DFT results

| Formula | Space group | Functional | Result |
|---|---|---|---|
| tetragonal Hf3 Si2 | P4/mbm | the Boltzmann equation for a metal (on r²SCAN's electron-phonon coupling, with PBEsol's spin-orbit correction) | electron mean free path λ at 300 K (r2SCAN, with any SOC correction) 4.3 nm; intrinsic (phonon-limited) resistivity ρ at 300 K 38.05 micro-ohm cm; r2SCAN resistivity of a square wire of width 8 nm at 300 K, including any spin-orbit correction 44.2 micro-ohm cm; Drude relaxation time at 300 K (r2SCAN, with any spin-orbit correction) 10.8 fs; ρ_max/ρ_min over directions (r2SCAN, SOC-corrected where applicable) 1.35; r2SCAN electron-phonon resistivity at 300 K in the lowest-resistivity direction, including any SOC correction 31.44 micro-ohm cm |
| rhombohedral Hf1 N2 Zr1 | R-3m | the Boltzmann equation for a metal (on r²SCAN's electron-phonon coupling, with PBEsol's spin-orbit correction) | electron mean free path λ at 300 K (r2SCAN, with any SOC correction) 4.3 nm; phonon-limited electrical resistivity at 300 K (r2SCAN, including any spin-orbit correction) 19.34 micro-ohm cm; r2SCAN resistivity of a square wire of width 8 nm at 300 K, including any spin-orbit correction 27.3 micro-ohm cm; Drude relaxation time at 300 K (r2SCAN, with any spin-orbit correction) 4.2 fs; ratio of the resistivity along the least conductive direction to that along the most conductive 1.23; phonon-limited resistivity along the most conductive direction at 300 K 18.14 micro-ohm cm |